Calculations on the (110) surface of orthorhombic triboron silicide (SiB₃) [#74] (outermost layer B, subsurface 2 B, from the bulk band edges) with DFT (r2SCAN) yield a valence band maximum below the vacuum level of 4.9 eV.

Calculations on the (20-1) surface of Rb2WBr6 [C2/m] (ending in RbBr3 over W) with r2SCAN+U+rVV10 yield a surface relaxation Δz of the outer Br atoms (relative to the slab center, outward positive) of 0.02 Å and a surface relaxation Δz of the outer Rb atoms (relative to the slab center, outward positive) of -0.24 Å.

Calculations on diffusion of interstitial Fe in trisilicon tetranitride (Si₃N₄) (β-phase, charge state +1, unpaired electrons: 3) with hybrid DFT (HSE06) (remark: this method missed its lab check) yield a migration energy along the [0 0 1] direction of 0.55 eV.

With r2SCAN+U, we obtain for FePO4 [Cmcm] an enthalpy of formation of -2.2 eV atom⁻¹. In experiments on FePO4 (heterosite, Pnma), the formation enthalpy is -299.6 kcal/mol, or -2.165 eV/atom.

Calculations on the (0001) surface of hexagonal Th₅Bi₃ [#193] (outermost layer Th₃Bi₃, subsurface 2 Th) with r2SCAN+rVV10 yield an E_vac − E_F of 3.5 eV.

With DFT (r2SCAN), we obtain for a random alloy of Rh₀.₂₅₄Ni₀.₇₄₆ [#225] a mean atomic volume of 12 Å³ per atom.

With DFT (r2SCAN), we obtain for the (110) surface of monoclinic Ca₂Sb₂O₂Se₃ [#12] (outermost layer Se, subsurface SbO) a surface formation energy of 0.3 J/m^2.

With DFT (r2SCAN), we obtain for the (101) surface of tetragonal Al₂MoO₆ [#136] (outermost layer O, subsurface Al, O, O and Mo, from the bulk band edges) a conduction band minimum below the vacuum level of 5.7 eV.